Calculated properties

| Compound | Symmetry | System | Theory | Remark | Result |
|---|---|---|---|---|---|
| In3Te4 | R-3m, #166 | - | optB88-vdW | - | density of states within about 0.4 eV of the Fermi level 0.265 states/eV per atom |
| D022 VAl3 | - | Al-site Pt (site 1 of 2), 1 in 27 | rSCAN | - | density of states within about 0.4 eV of the Fermi level 0.431 states/eV per atom |
| cubic CaSiO3 perovskite | - | - | HSE06 | - | theoretical widest gap near the Fermi level 5.817 eV; theoretical gap between filled and empty levels 5.817 eV |
| cubic PdSe2 | - | Pd-site Na, 1 in 8 | PBEsol | - | density of states within about 0.4 eV of the Fermi level 0.537 states/eV per atom |
| TaP | I4_1md, #109 | - | HISS | - | theoretical gap between filled and empty levels 0.000 eV |
| Ta2AuAl(100) surface | I4/mmm, #139 | 7.8 Å film | vdW-DF3-opt1 | - | density of states within about 0.2 eV of the Fermi level 0.705 states/eV per atom |
| Fe2PtAl3(101) surface | P4/mmm, #123 | 11.0 Å film | LDA | doubtful: it includes the strain energy of another functional's geometry | surface energy 2.79 J/m2 |
| RbScFeCl6 | P312, #149 | neutral native Rb interstitial, 27-atom cell | PBEsol | - | theoretical widest gap near the Fermi level 1.406 eV; theoretical gap between filled and empty levels 0.000 eV |
| GaB2P3 | Cm, #8 | neutral P-site vacancy (site 1 of 6), 24-atom cell, from the pure elements | SevenNet-0+D3(BJ) (machine-learned potential) | doubtful: the cell, or its vacuum, may be too small for this result | defect formation energy 3.79 eV |
| Co3Sn7 | Im-3m, #229 | Sn-site Cd (7-fold site), 1 in 28 | HISS | - | density of states within about 0.4 eV of the Fermi level 0.263 states/eV per atom |
| Zr2TiPdNi3P4 | Pm, #6 | - | SevenNet-l3i5 (machine-learned potential) | - | energy of formation -1.00 eV/atom |
| LaBiO2IBr | Imm2, #44 | - | rev-vdW-DF2 | - | onset of strong absorption (10 per μm) 3.097 eV; reflectance at 589 nm 23.18 %; refractive index at 589 nm 2.857; extinction coefficient at 589 nm 0.009; refractive index at 193 nm 1.680; extinction coefficient at 193 nm 1.421 |